1. NbCuTe2 (P2_1/m): r²SCAN+rVV10 net spin moment 0.00 μB/atom
2. kesterite-type SnMgCu2Se4: DFT-HSE06 net spin moment 0.00 μB/atom